RhSbS(001) slab (P2$_1$3), 6.0 Å slab by r2SCAN → E$_{vac}$ − E$_{VBM}$ 5.01 eV
Te2As2Se (R-3m), sheet, 1 layer by mTASK → E$_{vac}$ − E$_{VBM}$ 4.63 eV